Computed values

orthorhombic MoSn3O8 (Cmmm, orthorhombic) by vdW-DF2 → density of states within about 0.4 eV of the Fermi level 0.267 states/eV per atom, spin polarisation near the Fermi level 6.06 %, largest spin moment on one atom 0.530 μB